With DFT-PBE, we obtain for Ga2NAs in No. 160 a heat of formation of -0.07 eV per atom.
Calculations on CuPt-ordered InSb0.5As0.5 in No. 160 with PET-MAD-S 1.6 (machine-learned potential) yield a heat of formation of -0.28 eV per atom.
With DFT (LDA), we obtain for Ge2SbGaTe5 in P3m1 a heat of formation of -0.12 eV per atom.
Calculations on luzonite AlGa3As4 in P-43m with DFT-PBE yield a heat of formation of -0.38 eV per atom.